Calculated properties

With PBEsol, we obtain for the band of the bend of OH bonded to Si (mixed with the motion of the slab's own bonds; the lower in wavenumber of 2 such; one mode per cell) at the reacting site before the step O-H* + SiMe3Cl → O-SiMe2Cl* + CH4 on amorphous SiO2 with 4.1 OH per nm² (1.5 nm² cell) (remark: such values missed their lab check in r2SCAN+rVV10; one small patch, and a learned potential made the glass; less sure, as it couples to atoms that were held) a wave number (harmonic) of 812 cm-1.